Computed values

gas-phase protonolysis TS for Ta(CH3O)2(OH)3 + H2O → Ta(CH3O)(OH)4 + CH3OH, singlet path; ωB97X-D3(BJ); magnitude of the imaginary frequency: 863 cm-1; total Hirshfeld charge on the first reactant's atoms: 0.01 e
near-interfacial V_Si center in a SiO2-on-Si(111) stack, 4.0 Å into the Si from interface 1, at a site bonded to 4 Si, Fermi level at the VBM of Si, against Si; HSE06 (remark: one site in one model; not checked against measurements); formation energy (charge 0): 4.06 eV
insertion channel of the gas-phase SiCl2 + YCl3 reaction leading to Y(SiCl3)Cl2; collision-limit rate theory on CCSD(T)//ωB97X-D3(BJ) (remark: the same calculation in ωB97M-V missed its lab check on rates; no saddle was found, and the real rate may be far lower; a species has a lower isomer; may be far slower at low pressure; the bond is only partly broken in the product); log10 of an upper bound on the rate constant in cm³ molecule⁻¹ s⁻¹ (100 °C, high-pressure limit): -9.6; log10 of an upper bound on the rate constant in cm³ molecule⁻¹ s⁻¹ (200 °C, high-pressure limit): -9.5; log10 of an upper bound on the rate constant in cm³ molecule⁻¹ s⁻¹ (300 °C, high-pressure limit): -9.5; log10 of an upper bound on the rate constant in cm³ molecule⁻¹ s⁻¹ (400 °C, high-pressure limit): -9.5
As dangling bond backed by one each of As, Ga and In, with a SH group added, near the interface of Al2O3 on As-terminated In0.5Ga0.5As(001), 1.3 Å into the In0.5Ga0.5As from interface 2, the lower As-terminated (001) face of In0.5Ga0.5As against Al2O3; r2SCAN (remark: one site in one model; the site was built around H, so may be tight; a lower structure may be missing; the passivant also bonds to other atoms; a nearby site is lower; a lower state of another sort isn't counted; not checked against measurements); binding energy (positive if bound) relative to a free SH radical (Fermi level at the VBM of In0.5Ga0.5As): 1.86 eV; binding energy (positive if bound) relative to a free SH radical (Fermi level at mid-gap of In0.5Ga0.5As): 1.76 eV; binding energy (positive if bound) relative to a free SH radical (Fermi level at the CBM of In0.5Ga0.5As): 1.67 eV
(2×2) adatom and rest-atom reconstruction of bare Si(111), Mo atom (in ClMoO2; bonded to 2 O and Cl, and to Si of the surface) of reacted MoO2Cl2 (split into ClMoO2 (on Si) and Cl (on Si)), coverage 0.65 per nm²; HSE06 ΔSCF on r2SCAN+rVV10 geometries (remark: its lab check passed, but had no case like this; the real surface's full reconstruction is left out; its calibration, in a metal, may not carry over; other products may be lower; less sure, as electrons probably drifted into a level that the hole pulls down; about the mean of a spin-split line; less sure for a transition metal in a compound); core-level Mo 3d5/2 binding energy (from the vacuum level of the adsorbate-free surface, calibrated to one measured line): 234.00 eV
zinc-blende GaAs (F-43m), C on As's site next to a vacancy of Ga, net spin 2 μB at charge -2 and 1 μB at charge -3; DD-r2SCAN (remark: the pair isn't bound at some charges; such values missed their lab check); emission width at 0 K (electron capture at charge -2): 0.14 eV; emission width at 0 K (hole capture at charge -3): 0.08 eV
reaction ZrCpCl3* → Zr(cyclo[CCHCHCHCH])Cl3* + H* on Al-terminated D023-ZrAl3(110); harmonic transition-state theory on RPBE//rev-vdW-DF2 (remark: further bonds break past the saddle); log10 of the forward rate constant in s⁻¹ (200 °C): 3.0; log10 of the forward rate constant in s⁻¹ (300 °C): 4.6; log10 of the forward rate constant in s⁻¹ (400 °C): 5.8; log10 of the backward rate constant in s⁻¹ (300 °C, per site at unit coverages): 3.6; log10 of the reaction probability per collision from the gas (300 °C): -13.1
cubic diamond (carbon), O_C–B_C center, charge -2, spin 1/2, about C1 symmetry, nucleus: C with 3 C at 1.45 to 1.47 Å, 2.95 Å from the atom with the most spin; r2SCAN on HSE06 geometries; net spin on the atom (in its Voronoi cell): 0.117 electrons